DFT results

PET-OMat-S (machine-learned potential) predicts that La2PdNiBi2 (P-6m2) has a ΔH_f of -0.74 eV atom⁻¹.